DFT results

crystal & space group & case & functional & remark & result \\
\hline
HfGeO4 & Pmmn & - & PBE & doubtful & hole mass (harmonic mean over directions) 3.453 m_e \\
PdHg2Zn & Pmm2 & -3% biaxial strain in the (001) plane & optB88-vdW & - & density of states within about 0.2 eV of the Fermi level 0.357 states/eV per atom; mean in-plane stress, positive in tension -2.260 GPa \\
LuIn2GaO6 & R3 & - & PBE & - & mean electron mass 0.26 m_e \\
NiPdGe$_{2}$ & No. 26 & - & PET-OMat-S (machine-learned potential) & - & volume 15 Å³/atom \\